Relaxed structures from a DFT study of the reaction SiH3(NiPr2) → SiH3* + NiPr2* (dissociative adsorption) on bare AlN(10-10)

They can include metastable forms and reference structures, such as a clean host or a free molecule. Learned potentials proposed many of the starting structures, and made any amorphous part.

A slab (Al48C6H17N49Si), relaxed in r2SCAN+rVV10 with the first 48 atoms held:
121
Lattice="10.556 0 0 -4.6852 8.7729 0 0 0 27.5" pbc="T T F"
N 8.3 0.931 6.001
N 0.482 2.393 6
N 3.22 3.856 6
N 5.958 5.318 6
N -1.861 6.78 6
N 0.877 8.242 6
Al 1.306 0.851 6.201
Al 4.044 2.313 6.201
Al 6.782 3.775 6.202
Al -1.037 5.237 6.201
Al 1.701 6.699 6.201
Al 4.439 8.161 6.201
Al 6.656 0.716 6.763
N 3.024 0.928 6.84
Al -1.162 2.178 6.763
N 5.762 2.39 6.84
Al 1.576 3.64 6.763
N -2.057 3.853 6.84
Al 4.313 5.102 6.763
N 0.681 5.315 6.84
Al -3.505 6.564 6.763
N 3.419 6.777 6.84
Al -0.767 8.026 6.763
N -4.399 8.239 6.84
N 6.92 0.221 8.64
N -0.898 1.683 8.64
N 1.84 3.146 8.64
N 4.577 4.608 8.64
N -3.241 6.07 8.64
N -0.503 7.532 8.64
Al -0.009 0.019 8.68
Al 2.728 1.482 8.68
Al 5.466 2.944 8.681
Al -2.352 4.406 8.681
Al 0.386 5.868 8.68
Al 3.124 7.33 8.68
Al 5.277 0.003 9.512
N 1.644 0.218 9.535
Al 8.015 1.465 9.512
N 4.381 1.68 9.535
Al 0.197 2.927 9.512
N 7.119 3.143 9.536
Al 2.934 4.389 9.512
N -0.699 4.605 9.535
Al 5.673 5.851 9.512
N 2.039 6.067 9.535
Al -2.146 7.314 9.512
N 4.777 7.529 9.535
Al 1.371 0.737 11.337
N 8.28 0.95 11.331
Al 4.104 2.205 11.329
N 0.478 2.416 11.321
Al 6.84 3.658 11.347
N 3.211 3.874 11.313
Al -0.979 5.125 11.346
N 5.942 5.333 11.331
Al 1.76 6.585 11.34
N -1.866 6.806 11.33
Al 4.499 8.046 11.342
N 0.868 8.259 11.318
Al 6.626 0.726 12.205
N 3.031 0.953 12.208
Al -1.178 2.213 12.168
N 5.738 2.4 12.228
Al 1.565 3.695 12.186
N 8.482 3.876 12.224
Al 4.275 5.135 12.197
N 0.661 5.348 12.212
Al -3.519 6.598 12.18
N 3.401 6.806 12.206
Al -0.761 8.054 12.207
N -4.408 8.265 12.205
N 6.909 0.196 14.043
Al 2.688 1.46 14.001
N -0.886 1.662 14.01
Al 5.501 2.951 14.036
N 1.854 3.139 13.984
N 4.575 4.579 14.011
N -3.216 6.049 14.03
N -0.477 7.532 14.04
Al -2.329 4.372 14.103
Al 0.424 5.833 14.084
Al 3.137 7.273 14.071
Al -4.676 8.757 14.07
Al 7.956 1.569 14.636
Al 0.151 3.047 14.633
Al 5.607 5.954 14.631
Al -2.193 7.434 14.682
N 1.655 0.219 14.824
N 4.795 7.502 14.823
N 4.369 1.669 14.892
N 7.119 3.112 14.865
Al 2.891 4.445 14.9
N -0.682 4.586 14.868
N 2.052 6.05 14.863
Al 0.607 8.748 14.929
H 3.234 3.612 16.322
H -1.213 6.591 16.493
Si 4.183 1.864 16.601
H 2.868 7.735 16.637
H -2.096 8.183 16.829
N 5.21 0.192 16.928
H 8.601 0.33 16.986
H 6.716 1.614 16.977
H 1.127 6.281 17.234
C -1.446 7.393 17.221
H 2.92 1.527 17.29
H 5.051 2.811 17.317
C 3.045 8.542 17.346
C 6.516 0.689 17.534
C -0.142 7.94 17.808
H -2.009 6.889 18.008
C 0.745 6.745 18.148
H 3.357 8.081 18.284
H 0.144 6.007 18.683
H -0.419 8.459 18.733
H 1.587 7.007 18.783
C 6.38 1.102 18.997
H 5.533 1.766 19.171
H 7.287 1.636 19.287
H 6.288 0.236 19.654

A slab (Al48C6H17N49Si), relaxed in r2SCAN+rVV10 with the first 48 atoms held:
121
Lattice="10.556 0 0 -4.6852 8.7729 0 0 0 27.5" pbc="T T F"
N 8.3 0.931 6.001
N 0.482 2.393 6
N 3.22 3.856 6
N 5.958 5.318 6
N -1.861 6.78 6
N 0.877 8.242 6
Al 1.306 0.851 6.201
Al 4.044 2.313 6.201
Al 6.782 3.775 6.202
Al -1.037 5.237 6.201
Al 1.701 6.699 6.201
Al 4.439 8.161 6.201
Al 6.656 0.716 6.763
N 3.024 0.928 6.84
Al -1.162 2.178 6.763
N 5.762 2.39 6.84
Al 1.576 3.64 6.763
N -2.057 3.853 6.84
Al 4.313 5.102 6.763
N 0.681 5.315 6.84
Al -3.505 6.564 6.763
N 3.419 6.777 6.84
Al -0.767 8.026 6.763
N -4.399 8.239 6.84
N 6.92 0.221 8.64
N -0.898 1.683 8.64
N 1.84 3.146 8.64
N 4.577 4.608 8.64
N -3.241 6.07 8.64
N -0.503 7.532 8.64
Al -0.009 0.019 8.68
Al 2.728 1.482 8.68
Al 5.466 2.944 8.681
Al -2.352 4.406 8.681
Al 0.386 5.868 8.68
Al 3.124 7.33 8.68
Al 5.277 0.003 9.512
N 1.644 0.218 9.535
Al 8.015 1.465 9.512
N 4.381 1.68 9.535
Al 0.197 2.927 9.512
N 7.119 3.143 9.536
Al 2.934 4.389 9.512
N -0.699 4.605 9.535
Al 5.673 5.851 9.512
N 2.039 6.067 9.535
Al -2.146 7.314 9.512
N 4.777 7.529 9.535
Al 1.371 0.737 11.344
N 8.282 0.951 11.33
Al 4.1 2.203 11.33
N 0.478 2.415 11.328
Al 6.84 3.657 11.341
N 3.208 3.873 11.313
Al -0.977 5.123 11.344
N 5.941 5.332 11.323
Al 1.762 6.585 11.339
N -1.865 6.808 11.333
Al 4.5 8.05 11.343
N 0.869 8.259 11.318
Al 6.629 0.728 12.203
N 3.029 0.953 12.226
Al -1.18 2.209 12.179
N 5.736 2.399 12.215
Al 1.568 3.69 12.196
N 8.483 3.873 12.213
Al 4.274 5.136 12.189
N 0.663 5.346 12.208
Al 7.03 6.597 12.169
N 3.405 6.809 12.203
Al -0.757 8.058 12.207
N -4.408 8.266 12.219
N 6.91 0.199 14.03
Al 2.698 1.458 14.033
N 9.666 1.656 14.029
Al 5.505 2.959 14.015
N 1.859 3.135 14.005
N 4.575 4.585 13.991
N -3.229 6.045 14.012
Al 8.221 4.368 14.083
Al 0.423 5.829 14.074
Al 3.134 7.276 14.067
N -0.47 7.532 14.051
Al 5.877 8.755 14.096
Al 0.147 3.047 14.635
Al 5.598 5.954 14.631
Al -2.199 7.423 14.63
Al 7.948 1.565 14.674
N 7.114 3.121 14.841
N -0.69 4.584 14.843
N 2.049 6.054 14.847
N 1.666 0.201 14.858
N 4.389 1.672 14.896
Al 2.905 4.459 14.906
N 4.783 7.503 14.851
Al 0.622 8.755 14.932
H 3.332 3.721 16.334
H 3.326 8.644 16.446
Si 4.315 1.912 16.607
H 0.733 6.358 16.692
H 7.604 1.644 16.805
H -1.356 8.057 16.791
N 5.18 0.213 16.977
C 7.692 0.611 17.19
H 5.264 2.849 17.226
H 3.033 1.702 17.297
H -0.792 5.832 17.397
C 0.026 6.547 17.503
C -0.517 7.973 17.502
C 6.386 0.239 17.888
H 8.495 0.647 17.929
H 1.822 7.984 18.236
H 0.531 6.325 18.447
H 6.551 2.176 18.873
C -1.128 8.258 18.874
H 3.149 0.489 18.972
H -1.946 7.549 19.02
C 6.242 1.158 19.112
H 5.229 1.203 19.502
H -0.406 8.08 19.671
H 6.893 0.792 19.909

A slab (Al48C6H17N49Si), relaxed in r2SCAN+rVV10 with the first 48 atoms held:
121
Lattice="10.556 0 0 -4.6852 8.7729 0 0 0 27.5" pbc="T T F"
N 8.3 0.931 6.001
N 0.482 2.393 6
N 3.22 3.856 6
N 5.958 5.318 6
N -1.861 6.78 6
N 0.877 8.242 6
Al 1.306 0.851 6.201
Al 4.044 2.313 6.201
Al 6.782 3.775 6.202
Al -1.037 5.237 6.201
Al 1.701 6.699 6.201
Al 4.439 8.161 6.201
Al 6.656 0.716 6.763
N 3.024 0.928 6.84
Al -1.162 2.178 6.763
N 5.762 2.39 6.84
Al 1.576 3.64 6.763
N -2.057 3.853 6.84
Al 4.313 5.102 6.763
N 0.681 5.315 6.84
Al -3.505 6.564 6.763
N 3.419 6.777 6.84
Al -0.767 8.026 6.763
N -4.399 8.239 6.84
N 6.92 0.221 8.64
N -0.898 1.683 8.64
N 1.84 3.146 8.64
N 4.577 4.608 8.64
N -3.241 6.07 8.64
N -0.503 7.532 8.64
Al -0.009 0.019 8.68
Al 2.728 1.482 8.68
Al 5.466 2.944 8.681
Al -2.352 4.406 8.681
Al 0.386 5.868 8.68
Al 3.124 7.33 8.68
Al 5.277 0.003 9.512
N 1.644 0.218 9.535
Al 8.015 1.465 9.512
N 4.381 1.68 9.535
Al 0.197 2.927 9.512
N 7.119 3.143 9.536
Al 2.934 4.389 9.512
N -0.699 4.605 9.535
Al 5.673 5.851 9.512
N 2.039 6.067 9.535
Al -2.146 7.314 9.512
N 4.777 7.529 9.535
Al 1.372 0.737 11.342
N 8.282 0.952 11.329
Al 4.102 2.206 11.331
N 0.481 2.416 11.323
Al 6.838 3.658 11.348
N 3.212 3.874 11.313
Al -0.979 5.124 11.343
N 5.941 5.332 11.331
Al 1.762 6.584 11.339
N -1.869 6.805 11.327
Al 4.501 8.047 11.342
N 0.867 8.258 11.315
Al 6.625 0.73 12.195
N 3.03 0.957 12.22
Al -1.175 2.215 12.168
N 5.734 2.402 12.234
Al 1.572 3.69 12.193
N 8.481 3.876 12.223
Al 4.275 5.131 12.201
N 0.662 5.341 12.203
Al -3.522 6.597 12.18
N 3.406 6.805 12.203
Al -0.766 8.057 12.197
N -4.408 8.265 12.212
N 6.919 0.197 14.022
Al 2.696 1.462 14.025
N -0.881 1.666 14.009
Al 5.494 2.95 14.05
N 1.865 3.145 14
N 4.566 4.582 14.018
N -3.225 6.05 14.032
N -0.488 7.521 14.014
Al -2.333 4.373 14.1
Al 0.418 5.828 14.064
Al 3.142 7.28 14.062
Al -4.675 8.761 14.082
Al 7.956 1.574 14.622
Al 0.156 3.049 14.636
Al 5.598 5.959 14.638
Al -2.196 7.433 14.677
N 1.658 0.219 14.841
N 2.031 6.081 14.846
N 4.788 7.512 14.844
N 4.392 1.631 14.917
N 7.118 3.113 14.864
Al 2.88 4.474 14.94
N -0.684 4.587 14.861
Al 0.627 8.697 14.892
H -1.17 6.511 16.335
H 3.213 3.773 16.393
Si 4.299 1.731 16.635
H 7.08 1.029 16.675
H 2.705 7.233 16.777
N 5.249 0.098 16.941
H -2.067 8.057 16.855
C -1.39 7.24 17.138
H 3.003 1.504 17.302
H 5.15 2.74 17.276
C 6.651 0.397 17.469
C 2.823 7.923 17.615
H 0.626 6.927 17.706
C -0.08 7.76 17.74
H 3.873 8.216 17.664
H -1.92 6.647 17.884
H 2.582 7.397 18.542
H 7.516 2.026 18.599
C 6.755 1.258 18.747
H 5.833 1.77 19.007
C -0.33 8.135 19.199
H 3.691 0.226 19.278
H 7.062 0.65 19.598
H -0.811 7.297 19.704
H 0.588 8.355 19.734

A slab (Al48C6H17N49Si), relaxed in r2SCAN+rVV10 with the first 48 atoms held:
121
Lattice="10.556 0 0 -4.6852 8.7729 0 0 0 27.5" pbc="T T F"
N 8.3 0.931 6.001
N 0.482 2.393 6
N 3.22 3.856 6
N 5.958 5.318 6
N -1.861 6.78 6
N 0.877 8.242 6
Al 1.306 0.851 6.201
Al 4.044 2.313 6.201
Al 6.782 3.775 6.202
Al -1.037 5.237 6.201
Al 1.701 6.699 6.201
Al 4.439 8.161 6.201
Al 6.656 0.716 6.763
N 3.024 0.928 6.84
Al -1.162 2.178 6.763
N 5.762 2.39 6.84
Al 1.576 3.64 6.763
N -2.057 3.852 6.84
Al 4.313 5.102 6.763
N 0.681 5.315 6.84
Al -3.505 6.564 6.763
N 3.419 6.777 6.84
Al -0.767 8.026 6.763
N -4.399 8.239 6.84
N 6.92 0.221 8.64
N -0.898 1.683 8.64
N 1.84 3.146 8.64
N 4.577 4.608 8.64
N -3.241 6.07 8.64
N -0.503 7.532 8.64
Al -0.01 0.019 8.68
Al 2.728 1.482 8.68
Al 5.466 2.944 8.681
Al -2.352 4.406 8.681
Al 0.386 5.868 8.68
Al 3.124 7.33 8.68
Al 5.277 0.003 9.512
N 1.644 0.218 9.535
Al 8.015 1.465 9.512
N 4.381 1.68 9.535
Al 0.197 2.927 9.512
N 7.119 3.143 9.536
Al 2.934 4.389 9.512
N -0.699 4.605 9.535
Al 5.673 5.851 9.512
N 2.038 6.067 9.535
Al -2.146 7.314 9.512
N 4.776 7.529 9.535
Al 1.371 0.732 11.343
N 8.291 0.949 11.318
Al 4.102 2.202 11.344
N 0.481 2.416 11.322
Al 6.839 3.666 11.34
N 3.22 3.882 11.331
Al -0.978 5.127 11.342
N 5.947 5.335 11.324
Al 1.763 6.579 11.343
N -1.885 6.794 11.331
Al 4.504 8.04 11.342
N 0.86 8.255 11.321
Al 6.633 0.75 12.16
N 3.013 0.954 12.219
Al -1.176 2.215 12.16
N 5.749 2.417 12.213
Al 1.569 3.68 12.18
N -2.07 3.878 12.211
Al 4.313 5.142 12.215
N 0.665 5.337 12.219
Al 7.015 6.587 12.215
N 3.406 6.797 12.205
Al -0.797 8.055 12.177
N -4.409 8.263 12.207
N 6.924 0.19 13.988
N -0.876 1.665 13.989
N 1.863 3.134 14.024
N -0.505 7.501 14.021
Al 2.742 1.449 14.092
Al 5.485 2.916 14.075
Al 8.216 4.376 14.067
N 4.609 4.604 14.056
Al 0.407 5.833 14.088
N 7.299 6.042 14.056
Al 3.151 7.294 14.057
Al 5.878 8.754 14.065
Al 5.212 0.114 14.624
Al 7.967 1.555 14.615
Al 0.139 3.043 14.631
Al 2.891 4.507 14.701
Al -2.223 7.424 14.68
N 7.144 3.098 14.845
N 4.77 7.545 14.836
N 1.642 0.211 14.859
N 4.396 1.659 14.857
N -0.694 4.581 14.868
Al 5.61 5.962 14.894
N 2.049 6.061 14.855
H 7.471 4.528 16.469
H -1.53 6.141 16.516
H 3.468 4.229 16.68
H 3.301 6.681 16.81
H -2.905 7.339 16.763
H 5.494 2.914 16.99
N 5.774 5.559 17.057
C -2.385 6.447 17.144
H 5.619 7.651 17.171
C 7.253 5.227 17.283
Si 4.777 4.114 17.417
C 5.27 6.813 17.778
C 3.748 6.875 17.784
H -1.956 6.765 18.096
H 3.455 7.887 18.075
H -1.911 4.169 18.482
H 3.32 6.195 18.527
H 7.025 3.524 18.641
C 7.592 4.454 18.557
H 4.402 4.065 18.852
C 5.77 6.965 19.21
H -3.708 7.083 19.284
H 7.462 5.029 19.472
H 5.315 7.867 19.623
H 5.461 6.127 19.839
